Calculated properties

[rVV10] Ga11GeSe6S6 (P3), far pair (remark: doubtful: the reference from which the result counts may be unsound): pair association energy (negative favors association) = -0.603 eV
[DFT (PBEsol)] Cu10In5B5As2S18 (P1), close pair: pair association energy (negative favors association) = -0.192 eV